Simulation summary

1. rock-salt TiN (space group Fm-3m), Y on Ti's site: r2SCAN meta-GGA (remark: not checked against measurements) triply degenerate eigenvalue of the elastic dipole tensor (> 0 for dilatation of the crystal) 17.6 eV